DFT results

[r2SCAN+rVV10] Pd2B(110) [Pnnm] deposited on CuRhO2(10-14) [R-3m] (remark: this method failed a lab check: work of separation): W_sep = 3.03 J/m^2
[r2SCAN+rVV10] GeS(100) [Pnma] deposited on Mg3BN3(10-12) [P63/mmc]: W_sep = 1.14 J/m^2
[r2SCAN+rVV10] CoSi(111) [P213] deposited on SrTa4O11(11-20) [P6322] (remark: this method failed a lab check: work of separation): W_sep = 1.21 J/m^2
[r2SCAN+rVV10] AlGaN2(010) [Pmc21] [wurtzite (10-10)] deposited on ZnSiO3(100) [C2/c]: W_sep = 1.97 J/m^2, interface dipole = 0.71 eV
[r2SCAN+rVV10] Tm(10-11) [P63/mmc] deposited on NbP(001) [I41md] (remark: the work of separation and contact potential missed their lab checks): W_sep = 3.04 J/m^2, contact potential difference (CPD) = -1.25 eV
[r2SCAN+rVV10] Au(111) on berlinite-type AlPO4(10−12) (remark: this method failed a lab check: a work of adhesion's change between two substrates): W_sep = 0.34 J/m^2, work of adhesion W_ad (at most 2γ_metal) = 0.34 J/m^2
[r2SCAN+rVV10] PtGe2(010) [Pnnm] deposited on Cu3NbSe4(100) [P-43m] (remark: this method failed a lab check: work of separation): W_sep = 0.64 J/m^2
[r2SCAN+rVV10] BaTe2(101) [I4/mcm] deposited on BaWO4(001) [I41/a]: W_sep = 0.60 J/m^2, interface dipole = 0.15 eV
[r2SCAN+rVV10] RuSe2(100) [Pa-3] deposited on Sr3P4(100) [Fdd2]: W_sep = 0.62 J/m^2, interface dipole = 1.01 eV
[r2SCAN+rVV10] CuRhO2(10-14) [R-3m] deposited on SnO2(110) [P42/mnm]: W_sep = 2.06 J/m^2, interface dipole = 0.15 eV
[r2SCAN+rVV10] TaVO5(100) [Pnma] deposited on Si2N2O(100) [Cmc21]: W_sep = 1.61 J/m^2, interface dipole = 1.08 eV
[r2SCAN+rVV10] NiAl(110) [Pm-3m] deposited on SiO2(100) [I-42d] (remark: this method failed a lab check: work of separation): W_sep = 1.33 J/m^2